| crystal | space group | functional | average Pt-site bond length (6 nearest neighbors) [Å] |
|---|---|---|---|
| PtSn3S6Se2 | C2 | GGA-PBEsol | 2.427 |